## Lu3FeO6 (Cmc21), on the lattice of La3FeO6
PBEsol results
reflectivity at 589 nm: 17.85 %
refractive index at a wavelength of 589 nm: 2.463
extinction coefficient κ (λ = 589 nm): 0.023
refractive index at a wavelength of 193 nm: 2.309
extinction coefficient κ (λ = 193 nm): 1.034

## Hg<sub>5</sub>Se<sub>4</sub>Te (P3m1), -1% uniaxial strain parallel to [0001]
r2SCAN results
mean atomic volume: 31 Å^3/atom

## Cd3Be3S2Se4 (P3m1)
r2SCAN results
heat of formation: -0.8 eV/atom

## ZrTaNi<sub>2</sub>Ge<sub>4</sub> (P4mm)
BEEF-vdW results
mean atomic volume: 16 Å^3/atom

## β-KrF<sub>2</sub>
DD-r2SCANH results
theoretical VBM–CBM gap: 8.3 eV

## FeRh<sub>5</sub>Ni<sub>2</sub> (I4/mmm)
r2SCAN results
density: 11.02 g/cm3
avg. NN distance r<sub>NN</sub>: 2.599 Å
lattice parameter a: 3.750 Å
lattice constant c: 14.74 Å
Fe-site bond length averaged over the 12 nearest neighbours: 2.664 Å

## KSnAs (P6<sub>3</sub>mc), fixed KSnSb cell
PBEsol results
remark: doubtful: the gap is so narrow that the bands may be inverted
electron band mass: 0.17 mₑ

## Ti<sub>4</sub>Ir<sub>2</sub>Co<sub>4</sub>NiPtAl<sub>4</sub> (I-42m)
BEEF-vdW results
density of states within about 0.4 eV of the Fermi energy: 0.575 states/eV per atom
electron spin polarization in an energy window around E<sub>F</sub>: 23.49 %
maximum site-projected spin moment: 1.025 μ_B

## Pt<sub>7</sub>In<sub>3</sub> (C2/m)
r2SCAN results
mean atomic volume: 17 Å^3/atom

## RhCu<sub>6</sub>Pt (P-6m2)
TPSS results
remark: doubtful: it includes the strain energy of another functional's geometry
heat of formation: 0.0 eV/atom

## MgTiCl<sub>6</sub> (R-3)
HSE06 results
mean atomic volume: 23 Å^3/atom

## CClAs (I4mm), at p = 1.5 GPa
rVV10 results
c<sub>11</sub>: 13.83 GPa
c<sub>12</sub>: 19.04 GPa
c<sub>13</sub>: 7.06 GPa
c<sub>33</sub>: 45.17 GPa
c<sub>44</sub>: -4.28 GPa

## CrMoP<sub>2</sub> (P-6m2), ordered P-6m2 structure with 19% unlike-atom pairs
PET-OMat-S (machine-learned potential) results
heat of formation: -0.5 eV/atom

## intermetallic NbWCu2Rh2 (Imm2, orthorhombic)
r2SCAN+rVV10 results
theoretical VBM–CBM gap: 0.0 eV

## ZrTeFI (R3m), ordered R3m structure with 55% unlike-atom pairs
r2SCAN+D3(BJ)-ATM+SOC results
remark: doubtful: it includes the strain energy of another functional's geometry
configurational energy relative to the ordered R3m structure containing 40% unlike pairs: 11.22 meV/atom

## Mo<sub>2</sub>Ru<sub>5</sub> (R-3m)
HSE06 results
density of states within about 0.2 eV of the Fermi energy: 0.881 states/eV per atom

## Zr2V4TaMoGe4 (I4mm)
PET-OMAD-S (machine-learned potential) results
c<sub>11</sub>: 351.4 GPa
c<sub>12</sub>: 43.77 GPa
c<sub>13</sub>: 101.3 GPa
c<sub>33</sub>: 326.7 GPa
c<sub>44</sub>: 82.50 GPa

## Tl<sub>4</sub>F<sub>3</sub>Br (Pmmm)
PBEsol results
heat of formation: -1.4 eV/atom

## YFeB (P4/nmm), +1% (001) biaxial strain
r2SCAN+rVV10 results
remark: doubtful: it relaxed to a cell whose proportions differ from the given one's by over 8%
mean atomic volume: 16 Å^3/atom

## In<sub>5</sub>N<sub>2</sub>Sb<sub>3</sub> (Imm2)
r2SCAN results
density of states within about 0.2 eV of the Fermi energy: 0.118 states/eV per atom

## B<sub>4</sub>SbAsP<sub>2</sub> (Pm)
HSE06 results
electron band mass: 0.30 mₑ

## TiTaPt2AlCu3 (Pmm2)
r2SCAN results
mean atomic volume: 14 Å^3/atom

## La<sub>2</sub>SnBr<sub>2</sub> (R-3m)
PET-OMat-S+D3(BJ) (machine-learned potential) results
mean atomic volume: 35 Å^3/atom

## Y2Ni3AlGe4 (P-4m2)
PBEsol+DMFT results
largest screened d-shell local moment in the paramagnetic phase: 0.038 μ_B
instantaneous d-shell moment (maximum over sites): 0.996 μ_B
quasi-particle mass in units of the bare band mass: 1.129